When a self-trapped hole polaron in rhombohedral BiSc(BO3)2 [#148] is calculated with r2SCAN, the self-trapping energy EST is 0.49 eV, the level position above the VBM is 1.33 eV and the lattice deformation energy is 0.84 eV.
We ran r2SCAN on the (101) surface of MnPd4 [I4/m] (ending in half a plane of Mn over Pd) and found that its surface energy is 1.84 J m-2.